DFT results

1. Bi(0001) on top of KBr(110) (rock salt type): r²SCAN+rVV10 with HSE06 band edges Ec − EF at the interface 2.68 eV
2. magnesium gallium aluminum telluride (MgGaAlTe4) in I-4: r2SCAN meta-GGA modulus of rigidity 17 GPa, elastic modulus 43 GPa
3. YB12(110) on ScPdSb(110): r²SCAN+rVV10 with HSE06 band edges (remark: this method failed a lab check: a barrier's change between two metals on one substrate) Ec − EF at the interface 0.289 eV, EF − Ev at the interface 0.111 eV
4. barium bismuth oxide (BaBi2O4) in C2/m: G0W0 with spin-orbit coupling computed band gap Eg 4.32 eV